Simulation summary

r2SCAN meta-GGA predicts that a neutral missing O atom (v_O) in CaBeO₂ [I4̄2d] has a change of the net moment by a vacancy of 0.00 μB.

r2SCAN+rVV10 predicts that SrPd₂In [Pnma] has a shear modulus of 20 GPa and a Young's modulus of 54 GPa.

r2SCAN+rVV10 predicts that Na₃Os₄O₁₂ [Im3̄] has a largest atomic moment of 0.85 μB, a magnetisation of 0.00 T, a size of the spin polarisation at Fermi level of 0.00 % and a lead of parallel spins over the best other order of -121 meV per magnetic atom.

r2SCAN meta-GGA predicts that Pd₄Ag₃(101̄7) [R3̄m] has a surface energy of 1.3 J/m2.